Computed values

intermetallic Fe4MnCoPt2 in P-6m2, no. 187, 1/1 superlattice
functional: GGA-PBEsol
remark: doubtful
volume: 12 Å³ per atom

ordered RhAl0.5In0.5 in Fm-3m, no. 225, 1/1 superlattice
functional: GGA-PBEsol
density of states within about 0.4 eV of the Fermi level: 0.457 states/eV per atom